Computed values

## Sc5Co intermetallic (space group C2/m)
PET-OMat-S (machine-learned potential) results
remark: without LO-TO splitting
ω_max(Γ): 235 1/cm

## Au2SbF8 (space group C2/m), isolated sheet, layer count 1
rev-vdW-DF2 results
work function Φ: 8.20 eV

## Ta3W2Mo intermetallic (space group Cmmm), (010) facet, 20.3 Å thick
r²SCAN+SOC results
work function Φ: 4.77 eV

## ScZn2 intermetallic (space group P6_3/mmc)
GGA-PBEsol results
atomic volume: 16.2 Å³/atom